{"compound": "Co3Ni4Ge4", "space_group": "P3m1", "method": "MACE-MPA-0 (machine-learned potential)", "formation enthalpy [eV/atom]": -0.20}
{"compound": "ordered In₀.₇₅Ga₀.₂₅As", "space_group": "Pmm2, no. 25", "method": "MACE-MPA-0 (machine-learned potential)", "formation enthalpy [eV/atom]": -0.26}
{"compound": "HfPI", "space_group": "P3m1, no. 156", "method": "vdW-DF2", "formation enthalpy [eV/atom]": -1.04}
{"compound": "yttrium orthoaluminate", "space_group": "R32, no. 155", "method": "GGA-PBE", "formation enthalpy [eV/atom]": -3.08, "lab value": "YAlO3 (perovskite, Pnma): formation enthalpy = -1813.4 kJ/mol (298 K)"}
{"compound": "AlW₃C₂", "space_group": "P6₃/mmc, no. 194", "method": "GGA-PBE", "formation enthalpy [eV/atom]": 0.10}
{"compound": "ordered Ga₀.₂Al₀.₈As", "space_group": "R3m, no. 160", "method": "PET-OMat-S+D3(BJ) (machine-learned potential)", "formation enthalpy [eV/atom]": -0.39}
{"compound": "Cd₄SSe₂Te", "space_group": "Pm, no. 6", "method": "PET-OMat-S+D3(BJ) (machine-learned potential)", "formation enthalpy [eV/atom]": -0.52}
{"compound": "TiSiC₂", "space_group": "P3m1, no. 156", "method": "LAK", "formation enthalpy [eV/atom]": -0.22}
{"compound": "NiCoGeSi", "space_group": "P2₁, no. 4", "method": "PET-OMat-S (machine-learned potential)", "formation enthalpy [eV/atom]": -0.33}
{"compound": "Cr₃Hf₃B", "space_group": "Fd3̄m, no. 227", "method": "GGA-PBE", "formation enthalpy [eV/atom]": -0.07}
{"compound": "Ni₅CoOsMn", "space_group": "Pmm2, no. 25", "method": "r²SCAN", "remark": "doubtful: it includes the strain energy of another functional's geometry", "formation enthalpy [eV/atom]": 0.00}
{"compound": "PbSnZnCl₆", "space_group": "P312, no. 149", "method": "PET-OMat-S (machine-learned potential)", "formation enthalpy [eV/atom]": -1.19}